Simulation summary

* hcp Ir (space group P6₃/mmc), +1.5% (112̄0) biaxial strain: GGA-PBE density of states within about 0.2 eV of the Fermi level 1.255 states/eV per atom, energy relative to the unstrained cell 13.50 meV/atom, mean in-plane stress, positive in tension 9.537 GPa
* VSTe (space group P3m1): r2SCAN+rVV10 (remark: doubtful: it includes the strain energy of another functional's geometry) formation energy -0.8 eV per atom
* MoSSe, two-dimensional structure: WC mean in-plane Young's modulus of the sheet 121.6 N/m
* BiSbSe₃ (space group Cc): revPBE hole mass (harmonic mean over directions) 0.691 m_e